{"compound": "HgGaS₂", "space_group": "No. 187", "method": "PBE+D3(BJ)", "volume [Å³ per atom]": 25.1}
{"compound": "Fe₃CoPdCu", "space_group": "No. 38", "method": "PET-OMat-S (machine-learned potential)", "energy of formation [eV per atom]": 0.04}
{"compound": "rock salt VO", "space_group": "No. 225", "method": "PBEsol+U", "net moment [μB per atom]": 0.00}
{"compound": "ordered Sn₀.₅Ge₀.₂₅Si₀.₂₅", "space_group": "No. 156", "system": "-0.75% isotropic strain within the (0001) plane", "method": "GGA-PBE", "remark": "without LO-TO splitting", "top optical phonon [cm⁻¹]": 327}
{"compound": "PbGe₃SSe₃", "space_group": "No. 160", "method": "r²SCAN", "hole mass (harmonic mean over directions) [m_e]": 0.180}
{"compound": "WC-type NbN", "space_group": "No. 187", "system": "-1% isotropic strain within the (0001) plane", "method": "optB88-vdW", "remark": "without LO-TO splitting", "top optical phonon [cm⁻¹]": 543}
{"compound": "NbMoN₂", "space_group": "No. 164", "method": "GGA-PBE", "volume [Å³ per atom]": 10.6}
{"compound": "ordered Hf₀.₅Zr₀.₂₅Ti₀.₂₅O₂", "space_group": "No. 25", "system": "under 4.5 GPa", "method": "GGA-PBEsol", "volume [Å³ per atom]": 10.4}
{"compound": "MoReS₄", "space_group": "No. 164", "method": "GGA-PBE", "density of states within about 0.4 eV of the Fermi level [states/eV per atom]": 0.445}
{"compound": "LaPt₂GeGa", "space_group": "No. 25", "system": "with the lattice vectors of LaPt₂GeSi", "method": "MS2", "density of states within about 0.2 eV of the Fermi level [states/eV per atom]": 0.528}
{"compound": "ordered SnSiTe₂.₂₅S₀.₇₅", "space_group": "No. 1", "method": "rVV10", "density [g/cm³]": 4.760, "mean distance to the nearest neighbour [Å]": 2.490, "lattice constant a [Å]": 7.746, "lattice constant b [Å]": 7.820, "lattice constant c [Å]": 10.89}
{"compound": "HfGe₂SiO₈", "space_group": "No. 35", "method": "DFT-LDA", "energy of formation [eV per atom]": -2.65}